HSE06 gives substitutional Al complexed with substitutional N in cubic diamond (carbon) (charge +1, spin 1/2, about Cs symmetry, nucleus: Al with 1 N at 1.76 Å and 3 C at 1.76 to 1.80 Å, part of the defect, 1.79 Å from the atom with the most spin) (remark: probably depends on the cell's size; the isotropic part lacks core polarization) an isotropic ²⁷Al hyperfine coupling a of -43.4 MHz and an axial ²⁷Al hyperfine coupling b (A∥ = a + 2b) of 21.8 MHz.
HSE06 gives Zr incorporated on the Al sublattice complexed with a native N interstitial in wurtzite aluminum nitride (P63mc) (charge -1, spin 1/2, about C1 symmetry, nucleus: N with 3 Al at 1.76 to 2.00 Å and 1 Zr at 2.05 Å, part of the defect, 2.06 Å from the atom with the most spin) (remark: this charge is never the stable one) an isotropic ¹⁴N hyperfine coupling a of 36.7 MHz, an axial ¹⁴N hyperfine coupling b (A∥ = a + 2b) of 22.3 MHz, a quadrupole coupling eQVzz/h of ¹⁴N of 2.04 MHz, a field-gradient asymmetry η of 0.04, a net spin on the atom (in its Voronoi cell) of 0.400 electrons and a net s spin on the atom (in its PAW sphere) of 0.018 electrons.
transition-state theory on RPBE with r2SCAN+rVV10's prefactor predicts that Ag/Mo(110) (single adatom, 3% biaxial tensile strain) (remark: not checked against measurements) has a rate per path of hopping in the easiest direction (25 °C) of 2.5e+09 s⁻¹, a rate per path of hopping in the easiest direction (100 °C) of 7.4e+09 s⁻¹ and a rate per path of hopping in the easiest direction (250 °C) of 2.6e+10 s⁻¹.
RPBE//r2SCAN+rVV10 gives the reaction N(g) → N(surface) on restructured form of adsorbate-free C54-TiSi2(001) after adsorbing 11.5 N per nm² (1.57 nm² cell) (remark: not checked against measurements; a rebuilt layer, which a real surface needn't reach) a mean reaction energy (from zero up to this coverage) of -6.07 eV.
r²SCAN gives an O atom (bonded to 1 In, 1 Ga and 2 Zn; 3.86 Å from the defect) at interstitial H (charge +1; as a hydroxyl; nearest metals Ga at 2.5 Å, Ga at 2.5 Å, Zn at 2.9 Å, In at 3.0 Å and In at 4.0 Å) in amorphous phase of In-Ga-Zn-O with 1:2:1 cation stoichiometry (remark: such values missed their lab check; a learned potential made the glass; includes a lasting rearrangement of the glass; the sign means little, as η is near 1) a quadrupole coupling C_Q of ¹⁷O of -3.49 MHz and a field-gradient asymmetry η of 0.91.
optB88-vdW//rev-vdW-DF2 gives the reaction [CH3][N]1[SiH]2[N]([CH3])[C]12[CH3]* → cyclo[C(CH3)N(CH3)SiHN(CH3)]* on Ni/Si-terminated NiSi(010) (axes b < a < c) (remark: the same calculation in rev-vdW-DF2 missed its lab check; a pose with a barely broken bond is lower; it probably has a faster way to split; an earlier saddle may be higher; further bonds break past the saddle) an activation barrier from the adsorbed reactant of 0.01 eV.
TASK on r2SCAN geometries predicts that 3C-SiC:Mg (F-43m, 1.56% of Si sites, [Mg] = 7.6×10²⁰ cm⁻³) (periodic array of neutral dopants, at the undoped r2SCAN lattice, no spin-orbit coupling) (remark: not checked against measurements; the valence band edge is ill-defined) has a computed mean energy of the second-lowest minority-spin impurity band in the gap (above the valence band edge) of 0.52 eV, a computed bottom of the second-lowest minority-spin impurity band in the gap (above the valence band edge) of 0.45 eV, a computed top of the second-lowest minority-spin impurity band in the gap (above the valence band edge) of 0.58 eV, a filling of the second-lowest minority-spin impurity band in the gap of 3 %, a share on Mg of the second-lowest minority-spin impurity band in the gap of 4 % and a share on Mg's neighbors of the second-lowest minority-spin impurity band in the gap of 42 %.
G0W0@ωB97X-D3(BJ)//ωB97X-D3(BJ) gives gaseous MoH(CO)3 (name: tricarbonylhydridomolybdenum) (remark: not checked against measurements) a binding energy of occupied level 1 (counted from the highest, with levels of like energy grouped) of 8.1 eV, a binding energy of occupied level 2 (counted from the highest, with levels of like energy grouped) of 8.5 eV, a binding energy of occupied level 3 (counted from the highest, with levels of like energy grouped) of 8.8 eV, a binding energy of occupied level 4 (counted from the highest, with levels of like energy grouped) of 10.5 eV, a binding energy of occupied level 5 (counted from the highest, with levels of like energy grouped) of 11.1 eV and a binding energy of occupied level 6 (counted from the highest, with levels of like energy grouped) of 14.8 eV.
DD-r2SCAN predicts that Zn incorporated on the Ga sublattice complexed with a Ga monovacancy in wurtzite gallium(III) nitride (P63mc) (net spin 1 μB at charge +1 and 0 μB at charge 0) (remark: the same atoms are lower as another defect; the carrier changes its orbital on the way; such barriers missed their lab check, and real ones can be far lower) has a classical capture barrier from the configuration-coordinate curves (electron capture at charge +1) of 0.92 eV, a Marcus capture barrier (electron capture at charge +1) of 1.01 eV and a Marcus capture barrier (hole capture at charge 0) of 0.21 eV.
r2SCAN-D4/SMD//B3LYP-D4 gives the aqueous oxidation of the Si-H bond of SiF3-H by H2O2 with HF (3 further explicit waters, etchant at 1 mol/L, its parts already together, multistep oxidation) (remark: this method missed its lab check) a Gibbs energy barrier at 25 °C (largest rise from the reactants or any minimum reached first) of 33.2 kJ/mol and a log10 of the Eyring rate per bond in s⁻¹ (25 °C, 1 mol/L of preassociated etchant) of 7.0.
HSE06 on r2SCAN+rVV10 geometries gives t-phase Hf0.75Zr0.25O2 (space group P42/nmc) with 6.25 cation% Ti (stress-free, one quasi-random Hf23Zr7Ti2O64 cell) (remark: the same calculation in r2SCAN+rVV10 missed its lab check) an energy relative to the polar Pca21 phase of 43.9 meV per formula unit.
r2SCAN+rVV10 predicts that a bilayer of H-MoSeTe (Se-Mo-Te from the bottom) in AbA CbC stacking (sites lettered from the bottom, anions in capitals) has an interlayer spacing between the facing atomic planes of 3.502 Å, an interlayer shear mode of rigid layers of 10.6 cm-1 and an interlayer breathing mode of rigid layers of 24.1 cm-1.
HSE06 on r2SCAN+rVV10 geometries predicts that Zn and Zr co-doped wurtzite Al0.75Sc0.25N (2.08% and 2.08% of cation sites, respectively) (stress-free, one quasi-random Al34Sc12ZrZnN48 cell, uniform polarization reversal through the layered hexagonal structure) (remark: not checked against measurements) has a switching barrier of 112.3 meV per formula unit.
r²SCAN predicts that an O atom (neighbours Ga at 1.84 Å (which has 4 O), Ga at 1.92 Å (5 O), In at 2.15 Å (4 O); 5.39 Å from the defect) at an O vacancy holding one H (charge 0; as H on metal; the missing O was bonded to 3 Ga and 1 Zn; nearest metals Ga at 1.7 Å, Ga at 1.9 Å, Ga at 2.5 Å, Zn at 2.7 Å and Ga at 3.6 Å) in amorphous phase of In-Ga-Zn-O with 1:4:1 cation stoichiometry (remark: not checked against measurements; a learned potential made the glass; it may ionize in a larger cell; this form is never the stable one in HSE06) has an isotropic ¹⁷O hyperfine coupling of -89.0 MHz, a principal ¹⁷O hyperfine value (smallest in size) of -74.0 MHz, a principal ¹⁷O hyperfine value (middle in size) of -74.0 MHz and a principal ¹⁷O hyperfine value (largest in size) of -121 MHz.
DD-PBE0 on HSE06 geometries gives Sc incorporated on the Si sublattice complexed with F at an interstitial site in 4H-silicon carbide (P63mc) (4H polytype, charge +1, spin 1/2, on the quasi-cubic site of Si, about Cs symmetry, nucleus: Sc with 1 F at 1.88 Å, 4 C at 2.06 to 2.20 Å and 3 Si at 2.60 Å, part of the defect, 2.17 Å from the atom with the most spin) a net spin on the atom (in its Voronoi cell) of 0.091 electrons.
r2SCAN ΔSCF on r2SCAN+rVV10 geometries gives a surface Zr atom (bonded to 6 O, and to O of the adsorbate; 1.2 Å below the adsorbate-free surface's top heavy atom) beside intact adsorbed AlMe2(OiPr) on hydroxylated monoclinic ZrO2(-111) surface (4.5 bridging OH/nm²) (coverage 0.75 per nm²) (remark: its lab check passed, but had no case like this; its calibration, in a metal, may not carry over; a bond of the surface opens; less sure for a transition metal in a compound) a core-level Zr 3d5/2 binding energy (from the vacuum level of the adsorbate-free surface, calibrated to one measured line) of 186.30 eV.
r2SCAN on r2SCAN+rVV10 geometries gives a Si atom (in H5O3Si2; bonded to H, O and Si, and to O of the surface) of the adsorbed product of the step O-SiH2(SiH3)* + O3 → O-SiH(SiH3)(OOOH)* (earlier: Si3H8 binds at O-H and loses SiH3 as SiH4) on α-cristobalite SiO2(101) with 4.9 single silanols per nm² (coverage 0.61 per nm²) (remark: the product may have lower forms) a Bader charge of Si (ground state) of 2.10 e, a Bader charge of Si (with the core hole, counting its charge) of 1.74 e and an adsorbate's gain of Bader electrons with the core hole (which overstates the charge transfer) of 0.22.
PBEsol gives V migration by the interstitial mechanism in Si2N2O (Cmc21) (path: the lowest for long-range travel along one line, charge +2) (remark: a rival form or path lies close; the supercell may bias an open shell's anisotropy; not checked against measurements) a lowest principal value of the saddle's elastic dipole less the ground state's orientation average (positive if it expands the crystal) of 2.1 eV, a middle principal value of the saddle's elastic dipole less the ground state's orientation average (positive if it expands the crystal) of 4.2 eV and a highest principal value of the saddle's elastic dipole less the ground state's orientation average (positive if it expands the crystal) of 10.8 eV.
r2SCAN+rVV10 predicts that carbon-doped polar orthorhombic Hf0.5Zr0.5O2 (space group Pca2_1), C on 3.12% of anion sites, compensating V_O on 3.12% of O sites (stress-free, one quasi-random Hf16Zr16C2O60 cell, single domain, axis 1 the long one and 3 along the polarization as counted from fluorite) (remark: not checked against measurements) has an elastic constant C44 of 77 GPa, an elastic constant C55 of 78 GPa and an elastic constant C66 of 110 GPa.
RPBE at r2SCAN's lattice predicts that Mo incorporated on the In sublattice complexed with N incorporated on the O sublattice in bixbyite indium(III) oxide (charge +2, C1 symmetry) has a bond length N-Mo (at the defect) of 1.764 Å.
r²SCAN predicts that O at an interstitial site in CoSi2 (cobalt disilicide) (Fm-3m) (under 1 bar each of H2O and H2, if no compound forms) (remark: not checked against measurements) has a log10 of the solubility in O atoms per host atom (100 °C) of -18.2, a log10 of the solubility in O atoms per host atom (400 °C) of -10.4 and a log10 of the solubility in O atoms per host atom (800 °C) of -6.7.
r2SCAN+rVV10 predicts that a shorted capacitor of tetragonal (P4mm) KNbO3 (001) between V(001) electrodes (16 cation planes thick, ending in NbO2 below and KO above, bcc V strained to fit the film, abrupt single-domain model, polarized away from the top interface) (remark: not checked against measurements; the electrode is strained by up to 5.8%; carriers spilled into the film in r2SCAN+rVV10, so barriers and fields reflect a pinned band edge, not the interface) has an out-of-plane polarization in the film's middle as a share of the bulk's of 102 %.
harmonic transition-state theory on optB88-vdW//rev-vdW-DF2 predicts that Ir(CH2CHCH)* dissociation to Ir* + CH2CHCH* on the Al/Ir-terminated (110) surface of IrAl with a precoverage of 5.9 Al(CH3) per nm² (1.02 nm² cell) (remark: the same calculation in rev-vdW-DF2 missed its lab check on clean surfaces' barriers; the layer rearranges into a higher form than its reference, and a lower one may exist; an adsorbed state may be short-lived; the saddle is mainly another motion than the bond's breaking) has a log10 of the forward rate constant in s⁻¹ (200 °C) of -5.7, a log10 of the forward rate constant in s⁻¹ (300 °C) of -2.3 and a log10 of the forward rate constant in s⁻¹ (400 °C) of 0.1.
DD-r2SCAN gives Pt incorporated on the In sublattice in cubic indium(III) phosphide (F-43m) (in its lowest form at each charge) (remark: the spin is unsure) a relaxation volume (charge +1, Fermi level at the valence band top) of -12.8 Å³, a relaxation volume (charge +1, Fermi level at the conduction band bottom) of 1.2 Å³, a slope of the formation energy with tensile biaxial strain in the (001) plane (charge +1, Fermi level at the valence band top, minimum over orientations) of -15 meV/%, a slope of the formation energy with tensile biaxial strain in the (001) plane (charge +1, Fermi level at the valence band top, maximum over orientations) of 85 meV/%, a slope of the formation energy with tensile strain under uniaxial stress along [110] (charge +1, Fermi level at the valence band top, minimum over orientations) of -7 meV/% and a slope of the formation energy with tensile strain under uniaxial stress along [110] (charge +1, Fermi level at the valence band top, maximum over orientations) of 42 meV/%.
PBEsol with a finer k-mesh on r2SCAN+rVV10 geometries gives a shorted capacitor of polar (Pca21) HfO2 (001) between Mo(110) electrodes (8 cation planes thick, bcc Mo strained to fit the film, abrupt single-domain model, polarization counted from cubic fluorite, with 1/2 O added for each outermost cation at its top interface) (remark: not checked against measurements) an energy difference between the polarities (polarized up minus down) of -0.01 J/m².
r2SCAN with a full core hole predicts that an O atom (neighbours Ga at 1.86 Å (which has 5 O), Zn at 1.87 Å (4 O), Zn at 1.91 Å (4 O); 2.98 Å from the defect) at an O vacancy (charge +2; the missing O was bonded to 1 Ga and 3 Zn; nearest metals Zn at 1.7 Å, Ga at 2.3 Å, Ga at 2.6 Å, Zn at 2.8 Å and Zn at 2.8 Å) in amorphous In-Ga-Zn oxide (In:Ga:Zn = 1:3:6) (1 eV broadening, energy scale calibrated to ZnO's measured peak) (remark: not checked against measurements; a learned potential made the glass; includes a lasting rearrangement of the glass) has a peak cross-section of the O K-edge absorption (1st of 2 peaks) of 0.98 Mb and a peak cross-section of the O K-edge absorption (2nd of 2 peaks) of 0.67 Mb.
r2SCAN+rVV10//rev-vdW-DF2 predicts that PF adsorbed on tetragonal MoSi2(110) with mixed Mo/Si termination (remark: the same calculation in rev-vdW-DF2 missed its lab check) has a formation energy (against HF(g), PH3(g) and H2(g)) of -1.50 eV.
PBE0-D3(BJ) predicts that the gas-phase reaction Zr(NiPr2)(OMe)3 → ZrH(OMe)3 + iPrN=CMe2 (remark: not checked against measurements; the saddle lies below the separated products) has an activation entropy at 298 K and 1 bar (one step) of -26 J/(mol K).
r2SCAN+rVV10 predicts that the reaction O-In(NMe2)2* + H2O → O-In(NMe2)(OH)* + HNMe2 (co-reactant's ligand exchange; following O-H* + In(NMe2)3 → O-In(NMe2)2* + HNMe2; the grafted In is bonded to one O and two OH of the surface) on hydroxylated (010) surface of β-Ga2O3 with terminal and bridging OH densities of 5.8 and 5.8 nm⁻², respectively (1.37 nm² cell) (remark: the saddle covers only a later part of the step) has a H-N distance at the transition state (a bond that the reaction forms) of 1.04 Å, a In-O distance at the transition state (a bond that the reaction forms) of 2.74 Å, a O-H distance at the transition state (a bond that the reaction breaks) of 1.80 Å, a In-N distance at the transition state (a bond that the reaction breaks) of 2.28 Å and a lower bound on the transition state's imaginary frequency of 37 cm-1.
HISS predicts that an O vacancy with added F near the interface of SiO2 on the polar faces of 4H-SiC (2.6 Å into the amorphous SiO2 from interface 1, the Si face, (0001), of 4H-SiC against SiO2) (remark: one site in one model; the carrier is trapped on other atoms nearby; not checked against measurements) has a binding energy (positive if bound) relative to a free F atom (charge +1 before and after) of 6.51 eV.
ωB97M-V/SMD//B3LYP-D4 predicts that the aqueous oxidation of the Si-Si bond of Si(OH)F-Si on an edge of a ten-atom cage cut from silicon and capped with H, as on a (100) face (a cluster model of silicon) by H2SO5 (3 further explicit waters, etchant at 1 mol/L, its parts already together, multistep oxidation) (remark: this method missed its lab check; a lower path may exist) has a gas-phase electronic part of the Gibbs energy barrier at 25 °C of 52.5 kJ/mol, a continuum solvation part of the Gibbs energy barrier at 25 °C of -49.5 kJ/mol, a zero-point part of the Gibbs energy barrier at 25 °C of 5.3 kJ/mol, a thermal enthalpy part of the Gibbs energy barrier at 25 °C of -2.6 kJ/mol and an entropic (-TΔS) part of the Gibbs energy barrier at 25 °C of 64.4 kJ/mol.
r2SCAN with half a core hole predicts that an O atom (neighbours Ga at 1.80 Å (which has 4 O), In at 2.09 Å (5 O), In at 2.15 Å (5 O); 3.24 Å from the defect) at an O vacancy (charge +2; the missing O was bonded to 2 Ga and 1 Zn; nearest metals Ga at 1.7 Å, Ga at 2.3 Å, Zn at 2.5 Å, Ga at 3.4 Å and Zn at 3.7 Å) in amorphous phase of In-Ga-Zn-O with 2:3:1 cation stoichiometry (1 eV broadening, energy scale calibrated to ZnO's measured peak) (remark: not checked against measurements; a learned potential made the glass; includes a lasting rearrangement of the glass) has a peak cross-section of the O K-edge absorption (1st of 4 peaks) of 0.95 Mb, a peak cross-section of the O K-edge absorption (2nd of 4 peaks) of 0.99 Mb, a peak cross-section of the O K-edge absorption (3rd of 4 peaks) of 0.80 Mb and a peak cross-section of the O K-edge absorption (4th of 4 peaks) of 0.54 Mb.